{"compound": "ordered Hf₀.₂₅Zr₀.₂₅Ti₀.₅N", "space_group": "Pmmm, no. 47", "system": "neutral N monovacancy (V_N) (next to 2 Hf and 4 Ti), 32-atom supercell, elemental reference states", "method": "PET-OMat-S (machine-learned potential)", "E_f [eV]": 2.91}
{"compound": "ZnTe", "space_group": "P63mc", "system": "neutral Zn-on-Te antisite (site 1 of 2), 32-atom cell, Te-rich", "method": "DFT-r2SCAN", "remark": "doubtful: it includes the strain energy of another functional's geometry", "E_f [eV]": 4.71}
{"compound": "orthorhombic BaCl₂", "system": "neutral Cl monovacancy (V_Cl) (3-fold site), supercell of 24 atoms, under chlorine-rich conditions", "method": "DFT-r2SCAN", "E_f [eV]": 4.80}
{"compound": "BiSbSeTe₂", "space_group": "P1, no. 1", "system": "neutral Bi monovacancy (V_Bi) (next to 2 Se and 4 Te), 30-atom supercell, elemental reference states", "method": "DFT (LDA)", "remark": "doubtful", "E_f [eV]": 2.13}
{"compound": "NbSiC2", "space_group": "R3m", "system": "neutral Cu interstitial, 28-atom cell, from the pure elements", "method": "DFT-PBE", "E_f [eV]": 1.40}
{"compound": "ordered Zr₀.₅Ti₀.₅O₂", "space_group": "P2₁/m, no. 11", "system": "neutral O monovacancy (V_O) (site 1 of 4), 24-atom supercell, elemental reference states", "method": "DFT-PBEsol", "E_f [eV]": 6.26}
{"compound": "MoSeTe", "space_group": "P6̄m2, no. 187", "system": "neutral Se antisite on the Mo site (Se_Mo) (next to 6 Se), 24-atom supercell, elemental reference states", "method": "r2SCAN+rVV10", "remark": "doubtful: it includes the strain energy of another functional's geometry", "E_f [eV]": 4.70}
{"compound": "WMoN2", "space_group": "Pmc21", "system": "neutral N vacancy (next to 2 Mo and 4 W), 32-atom cell, from the pure elements", "method": "DFT-r2SCAN", "E_f [eV]": 2.09}
{"compound": "open-framework Si (Si24)", "system": "neutral Li at an interstitial site (Liᵢ), 36-atom supercell, elemental reference states", "method": "optB86b-vdW", "remark": "doubtful: it includes the strain energy of another functional's geometry", "E_f [eV]": -0.31}
{"compound": "Ru₃YB₂", "space_group": "P6/mmm, no. 191", "system": "neutral Ru antisite on the Y site (Ru_Y), 36-atom supercell, elemental reference states", "method": "DFT-r2SCAN", "remark": "doubtful: it includes the strain energy of another functional's geometry", "E_f [eV]": 2.55}
{"compound": "W2Se3Te", "space_group": "P-1", "system": "neutral Te vacancy, 24-atom cell, from the pure elements", "method": "DFT (LDA)", "remark": "doubtful: it includes the strain energy of another functional's geometry", "E_f [eV]": 2.79}
{"compound": "NiCu2Al3", "space_group": "P2/m", "system": "neutral Al vacancy (site 4 of 4), 24-atom cell, from the pure elements", "method": "DFT-r2SCAN", "remark": "doubtful: it includes the strain energy of another functional's geometry", "E_f [eV]": 1.62}
{"compound": "Cd₂PbSeTe₂", "space_group": "Cm, no. 8", "system": "neutral Te monovacancy (V_Te) (site 4 of 4), 36-atom supercell, elemental reference states", "method": "rVV10", "remark": "doubtful: it includes the strain energy of another functional's geometry", "E_f [eV]": 1.50}
{"compound": "MoW₂S₅Se", "system": "neutral W monovacancy (V_W) (next to 5 S and 1 Se) in a sheet, 27-atom supercell, elemental reference states", "method": "r2SCAN+D3(BJ)", "E_f [eV]": 6.71}
{"compound": "Ta6InPb", "space_group": "Pm-3", "system": "neutral In-on-Pb antisite, 32-atom cell, from the pure elements", "method": "SevenNet-0 (machine-learned potential)", "E_f [eV]": -0.50}
{"compound": "4H-Ge", "space_group": "P6₃/mmc, no. 194", "system": "neutral H at an interstitial site (Hᵢ), 32-atom supercell, elemental reference states", "method": "DFT-PBEsol", "remark": "doubtful: it includes the strain energy of another functional's geometry", "E_f [eV]": 1.08}
{"compound": "Zr₂NbHfO₈", "space_group": "Fmm2, no. 42", "system": "neutral H at an interstitial site (Hᵢ), 24-atom supercell, elemental reference states", "method": "DFT-PBEsol", "E_f [eV]": 0.42}
{"compound": "WSSe", "space_group": "P-3m1", "system": "neutral Se vacancy, 24-atom cell, from the pure elements", "method": "DFT-PBE", "remark": "doubtful: it includes the strain energy of another functional's geometry", "E_f [eV]": 2.42}
{"compound": "wurtzite InN", "space_group": "P63mc", "system": "neutral In vacancy, 36-atom cell, N-rich", "method": "WC", "remark": "doubtful: it includes the strain energy of another functional's geometry", "E_f [eV]": 6.24}
{"compound": "ZnSiN₂", "space_group": "R3m, no. 160", "system": "neutral N monovacancy (V_N) (next to 1 Si), 28-atom supercell, elemental reference states", "method": "vdW-DF", "remark": "doubtful: it includes the strain energy of another functional's geometry", "E_f [eV]": 1.51}
{"compound": "SnTiPb₂O₆", "space_group": "Amm2, no. 38", "system": "neutral O monovacancy (V_O) (site 2 of 5), 30-atom supercell, elemental reference states", "method": "MS2", "remark": "doubtful: it includes the strain energy of another functional's geometry", "E_f [eV]": 3.54}
{"compound": "ordered YGa₀.₅In₀.₅N₂", "space_group": "R3̄m, no. 166", "system": "neutral native Y interstitial (Yᵢ), 32-atom supercell, elemental reference states", "method": "MACE-MPA-0+D3(BJ) (machine-learned potential)", "E_f [eV]": 0.34}
{"compound": "face-centered cubic Li", "system": "neutral B at an interstitial site (Bᵢ), 36-atom supercell, elemental reference states", "method": "PW91", "remark": "doubtful: it includes the strain energy of another functional's geometry", "E_f [eV]": 1.68}
{"compound": "Fe", "space_group": "I4/mmm, no. 139", "system": "neutral H at an interstitial site (Hᵢ), 32-atom supercell, elemental reference states", "method": "SevenNet-l3i5 (machine-learned potential)", "remark": "doubtful", "E_f [eV]": 0.40}
{"compound": "ordered In₀.₅Ga₀.₅S", "system": "neutral In monovacancy (V_In) in a sheet, 36-atom supercell, elemental reference states", "method": "DFT-r2SCAN", "E_f [eV]": 3.12}
{"compound": "beta-Si₃N₄", "system": "neutral Si monovacancy (V_Si), supercell of 28 atoms, under nitrogen-rich conditions", "method": "DFT-PBEsol", "remark": "doubtful: it includes the strain energy of another functional's geometry", "E_f [eV]": 8.92}
{"compound": "ordered SnS₀.₂₅Se₁.₇₅", "system": "neutral Se monovacancy (V_Se) (site 7 of 7) in a sheet, 36-atom supercell, elemental reference states", "method": "MACE-MPA-0 (machine-learned potential)", "E_f [eV]": 1.04}
{"compound": "HfGeSi₄N₈", "space_group": "I4̄, no. 82", "system": "neutral native Ge interstitial (Geᵢ), 28-atom supercell, elemental reference states", "method": "DFT-PBE", "remark": "doubtful: it includes the strain energy of another functional's geometry", "E_f [eV]": 5.78}
{"compound": "MoTi₄N₅", "space_group": "C2/m, no. 12", "system": "neutral Ti monovacancy (V_Ti) (site 2 of 2), 30-atom supercell, elemental reference states", "method": "DFT-PBEsol", "E_f [eV]": 3.07}
{"compound": "hcp Re", "space_group": "P63/mmc", "system": "neutral Re interstitial, 36-atom cell, from the pure elements", "method": "CHGNet 0.3.0 (machine-learned potential)", "remark": "doubtful: the cell's symmetry or starting geometry may have kept it from a lower structure", "E_f [eV]": 5.41}
{"compound": "CdP₂", "space_group": "Pna2₁, no. 33", "system": "neutral P monovacancy (V_P) (site 1 of 2), supercell of 24 atoms, under phosphorus-rich conditions", "method": "DFT-PBEsol", "E_f [eV]": 2.22}
{"compound": "zinc-blende ZrC", "space_group": "F-43m", "system": "neutral O interstitial, 32-atom cell, C-rich", "method": "DFT-PBE", "E_f [eV]": -1.84}